First-principles data

r2SCAN run on AlOs (space group Pm-3m, no. 221), freestanding [100]-oriented nanowire, 0.48 nm in diameter,, 4-atom Al2Os2 repeat unit (remark: not checked against measurements) finished: energy ΔE above the bulk crystalline phase (T = 0 K) = 2.158 eV atom⁻¹, excess energy per unit nominal surface area at 0 K = 3.07 J m-2
HSE06 run on an O vacancy with added F near the interface of SiO2 on relaxed Si0.25Ge0.75(001), 0.0 Å into the amorphous SiO2 from interface 1 (remark: one site in one model; its depth differs with its charge; not checked against measurements) finished: binding energy Eb referenced to an isolated F atom, positive for a bound state, with the defect charge unchanged at 0 = 3.72 eV, binding energy Eb referenced to an isolated F atom, positive for a bound state, with the defect charge unchanged at -1 = 6.62 eV, energy gain on capture of a neutral F atom from vacuum (Fermi level at the centre of the Si0.25Ge0.75 gap, positive if exothermic) = 3.72 eV, fluorine binding energy referenced to the isolated atom in the n-type limit (Fermi energy at the CBM of Si0.25Ge0.75, positive if favorable) = 4.14 eV
r2SCAN with a full core hole run on amorphous In-Ga-O with In:Ga = 1:2, O atom (neighbours Ga at 2.02 Å (which has 5 O), In at 2.07 Å (5 O), In at 2.11 Å (5 O), Ga at 2.20 Å (5 O); 2.73 Å from the defect) at an O vacancy (charge 0; the missing O was bonded to 2 In and 2 Ga; nearest metals Ga at 1.5 Å, In at 1.9 Å, In at 2.3 Å, Ga at 2.5 Å and Ga at 3.4 Å), convolved with a 1 eV broadening function, energies calibrated on the observed peak of ZnO (remark: such values missed their lab check; a learned potential made the glass) finished: O K-edge absorption threshold (taken at a cross-section of 0.25 Mb) = 531.45 eV, centre of gravity of the oxygen K-edge X-ray absorption spectrum over 528–548 eV = 538.97 eV, O K-edge XAS peak position (1st of 4 peaks) = 532.8 eV, O K-edge photoabsorption peak location (no. 2 of 4) = 534.7 eV, oxygen K-edge NEXAFS peak position (3rd peak out of 4) = 541.0 eV, photon energy of the 4th of 4 absorption maxima at the oxygen K edge = 544.5 eV
r2SCAN+rVV10 run on AlN(0001) with F at three quarters of a monolayer relative to top Al, after HF adsorption of 6.0 per nm², 1.00 nm² surface cell (remark: a rebuilt layer, which a real surface needn't reach; the polar slab has an unscreened field) finished: Bader charge state (average net charge) of newly added H attached to 1 N = 0.41 e, mean H-N bond distance for added H coordinated to 1 N = 1.023 Å